Calculated properties

Crystal	Symmetry	Case	Method	Remark	Result
AuRu	P4/nmm	-	DFT-PBEsol	-	stiffness matrix element C13 169.6 GPa; stiffness matrix element C33 278.4 GPa; stiffness matrix element C44 64.89 GPa; ν_VRH 0.340; longitudinal wave velocity of the polycrystalline aggregate 4.496 km/s; transverse acoustic velocity vT in polycrystalline form 2.212 km/s
AlAs2In3Sb2	Pmm2	-	MACE-MPA-0 (machine-learned potential)	-	atomic volume 31 Å³ per atom
ordered AuGa0.25Al0.75	P4/mmm	-	DFT-r2SCAN	-	heat of formation -0.2 eV/atom
TaRhCo	P63/mmc	+3% biaxial strain in the (0001) plane	DFT-r2SCAN	-	strain perpendicular to the (0001) plane -1.800 %
TiV2Mn3	P4/mmm	on the lattice of TiNb2Mn3	DFT-PBEsol	doubtful; without LO-TO splitting	highest optical phonon frequency at Γ 289 cm⁻¹
I2O6RbTl	Pm	-	DFT-HSE06	without LO-TO splitting	highest optical phonon frequency at Γ 829 cm⁻¹
Ir2Ni	Immm	-	PBEsol+DMFT	-	largest local d moment surviving at long times in the paramagnet 0.108 μB; largest unscreened (instantaneous) d-shell local moment 1.046 μB; quasiparticle mass renormalization 1.177
Hf2NiV3	R-3m	-	DFT-PBEsol	without LO-TO splitting	highest optical phonon frequency at Γ 317 cm⁻¹